DFT results

Al2SnSe [I-42d], +2% equibiaxial strain in (110) by evGW0@r²SCAN => calculated minimum direct band gap 1.630 eV
WMo3 [P4/nmm] by PET-MAD-S 1.6 (machine-learned potential) => average volume per atom 15.9 Å^3/atom